Calculated properties

At the r2SCAN on HSE06 geometries level, Ca on Al's site next to Si on Al's site in wurtzite AlN in P63mc (charge +1, spin 1/2, about C1 symmetry, nucleus: Al with 4 N at 1.86 to 1.94 Å, 1.94 Å from the atom with the most spin) (remark: the isotropic part lacks core polarization) shows an a_iso(²⁷Al) of -21.1 MHz and a b(²⁷Al) = (A_∥ − A_iso)/2 of 0.72 MHz.

At the DD-PBE0 on HSE06 geometries level, Ta substituting for Al in alpha-Al2O3 in R-3c, no. 167 (charge -1, spin 3/2, about C3 symmetry, nucleus: Al with 6 O at 1.81 to 1.98 Å, 3.55 Å from the atom with the most spin, mean of 3 alike) (remark: the isotropic part lacks core polarization) shows an a_iso(²⁷Al) of 7.54 MHz and a b(²⁷Al) = (A_∥ − A_iso)/2 of 0.57 MHz.

At the PBEsol on HSE06 geometries level, the Al–Al complex (Al_Ge–Al_Ge) in quartz-type GeO2 (charge -1, spin 1/2, about C1 symmetry, nucleus: Al with 4 O at 1.72 to 1.83 Å, part of the defect, 1.83 Å from the atom with the most spin, mean of 2 alike) (remark: the isotropic part lacks core polarization) shows an a_iso(²⁷Al) of -24.2 MHz and a b(²⁷Al) = (A_∥ − A_iso)/2 of 0.90 MHz.

At the r2SCAN on HSE06 geometries level, Al on Zr's site next to C on O's site in monoclinic ZrO2 in P21/c (charge 0, spin 1/2, on the O site with 3 Zr at a mean 2.09 Å, about C1 symmetry, nucleus: Al with 3 O at 1.78 to 1.89 Å and 1 C at 1.95 Å, part of the defect, 1.95 Å from the atom with the most spin) (remark: this charge is never the stable one; the isotropic part lacks core polarization) shows an a_iso(²⁷Al) of -37.6 MHz and a b(²⁷Al) = (A_∥ − A_iso)/2 of 1.82 MHz.

According to PBEsol on HSE06 geometries, the Al–Al complex (Al_Sn–Al_Sn) in tetragonal rutile SnO2 (charge 0, spin 1, about C1 symmetry, nucleus: Al with 6 O at 1.87 to 2.17 Å, part of the defect, 2.17 Å from the atom with the most spin) (remark: not a gapped ground state in this method; the isotropic part lacks core polarization) has an a_iso(²⁷Al) of -7.14 MHz and a b(²⁷Al) = (A_∥ − A_iso)/2 of 0.29 MHz.

At the DFT-HSE06 level, Al on Y's site next to Ge on Y's site in cubic Y2O3 in Ia-3 (charge 0, spin 1/2, on the Y site with 6 O at a mean 2.28 Å and the Y site with 6 O at a mean 2.28 Å, about C1 symmetry, nucleus: Al with 4 O at 1.82 to 1.89 Å, part of the defect, 3.87 Å from the atom with the most spin) (remark: this charge is never the stable one; the isotropic part lacks core polarization) shows an a_iso(²⁷Al) of 0.09 MHz and a b(²⁷Al) = (A_∥ − A_iso)/2 of -0.24 MHz.